Simulation summary

With r2SCAN+rVV10, we obtain for Sr2ThF8 (I4/mmm, no. 139) (no spin) a mass density of 4.87 g/cm^3 and an atomization energy per atom of 5.90 eV atom⁻¹. Calculations on CuFe2S3Br (Cm, no. 8) with r2SCAN meta-GGA yield a theoretical VBM–CBM gap of 0.4 eV. Calculations on NaPd2CuZn2 (Cmmm, no. 65) with r2SCAN meta-GGA yield a modulus of rigidity (G) of 41.7 GPa and an elastic modulus (E) of 109 GPa. With DFT-LDA, we obtain for La2GaGe2 (Cmcm) a formation energy per atom of -0.8 eV atom⁻¹.